DFT results

chalcopyrite In0.5Al0.5As [I-42d] was studied in r²SCANh, where its net magnetic moment equals 0.00 μB/atom.